Simulation summary

We ran r2SCAN+rVV10 on a free-standing (001) slab of polar orthorhombic (Pca21) ZrO₂ with 6 cation layers (polar axis c, 1×2 cell, with 2 × (OH⁻ added on the positive face and H⁺ added on the negative face), doped with 1 Ge for Zr per 53 Å² cell, dopants in the middle layers) (remark: not checked against measurements) and found that its mean CN_eff(Ge) is 4.0, its average Ge bond length is 1.795 angstrom, its mean net atomic charge of Ge from Bader analysis is 2.46 e and its avg. bond-vector change (far from dopants) is 0.06 angstrom.